Calculated properties

Cl adatom on freestanding monolayer 2H-WS2 under 4% biaxial tensile strain / rev-vdW-DF2 (remark: not checked against measurements) / binding energy of the free neutral atom to the sheet (positive if bound) 0.98 eV